Al2Me6 adsorbed on α-cristobalite SiO2(101) with 4.9 single silanols per nm², coverage 0.61 per nm², intact
functional: RPBE-D3//r2SCAN+rVV10
remark: the same calculation in r2SCAN+rVV10 missed its lab check; partly dissociated, with a bond stretched by over 18%
adsorbate binding energy E$_{b}$ (more negative = stronger binding): -0.54 eV